DFT results

1. monoclinic BaWF₇ in P2₁/c: r2SCAN+U distance to the next valence band of its spin 0.00 eV, distance to the valence top of the other spin 1.31 eV